Simulation summary

| formula | space group | system | theory | result |
|---|---|---|---|---|
| MoPt2 | Cmcm | Pb substituting for Mo, 1 in 12 | r2SCAN+SOC | DOS near E_F (about ±0.4 eV) 0.589 states/eV per atom |
| KNCO | R3m, #160 | (11-20)-oriented surface, thickness t = 8.3 Å | BLYP | electron affinity 0.91 eV |